Compound, Space group, Theory, Result
SmRu4Sn6, I-42m, r2SCAN, "electrons per atom (filled shells, Sm 5d) 2.1; band centre from the Fermi level (filled shells, Sm 5d) -2.20 eV; electrons per atom (filled shells, Ru 4d) 7.6; band centre from the Fermi level (filled shells, Ru 4d) -1.89 eV; electrons per atom (filled shells, Sn 5s) 1.4; band centre from the Fermi level (filled shells, Sn 5s) -7.23 eV"
BaAgAs, P-6m2, HSE06, computed least direct gap 0.71 eV; computed band gap with spin-orbit coupling 0.45 eV; computed least direct gap with spin-orbit coupling 0.65 eV
CrAu8, I4/mmm, r2SCAN, absorption of a small sphere in water (400 to 700 nm) 27 μm²/μm³; absorption of a small sphere in water (700 to 1350 nm) 3.0 μm²/μm³
CaPbGeCl6, P42nm, r²SCAN+rVV10, "electrons per atom (filled shells, Pb 6s) 2.0; band centre from the valence band top (filled shells, Pb 6s) -6.36 eV; electrons per atom (filled shells, Pb 6p) 1.2; electrons per atom (filled shells, Ge 4s) 2.0; band centre from the valence band top (filled shells, Ge 4s) -5.70 eV; electrons per atom (filled shells, Ge 4p) 1.4"